First-principles data

1. ZrTiLiIn (space group P4mm): PBEsol formation energy per atom 0.04 eV per atom
2. MgCdZn2S4 (space group P-42m): mBEEF hole effective mass (harmonic mean over directions) 0.522 m_0
3. Ta5NbN6 (space group P-62m): HSE06 D(E) averaged from about 0.4 eV below to about 0.4 eV above E<sub>F</sub> 0.124 states/eV per atom, mixing enthalpy with respect to P63/mmc NbN and P63/mmc TaN -3.525 meV per atom
4. C-type lutetium pyrosilicate, (100) in-plane biaxial strain of +1.5%: r2SCAN lowest zone-centre optic mode frequency (negative when imaginary) 91.82 cm⁻¹, mean electronic dielectric constant ε<sub>∞</sub> 3.089, mean long-wavelength refractive index 1.758; vs observed: Lu2Si2O7 (C2/m): refractive index = 1.74 (Ce-doped)
5. RbCsMgBr2Cl2 (space group I4mm): BLYP (remark: doubtful: it includes the strain energy of another functional's geometry) mixing enthalpy with respect to I4mm RbCsMgCl<sub>4</sub> and I4mm RbCsMgBr<sub>4</sub> -14.24 meV per atom
6. 2H-tungsten ditelluride: HSE06 calculated lowest direct bandgap 1.354 eV
7. Rh2O3(II)-type indium oxide, (010) in-plane biaxial strain of +3%: HSE06 lowest zone-centre optic mode frequency (negative when imaginary) 93.62 cm⁻¹
8. V<sub>2</sub>TiMoSi<sub>4</sub> (space group Pm): SG4 calculated E<sub>g</sub> 0.00 eV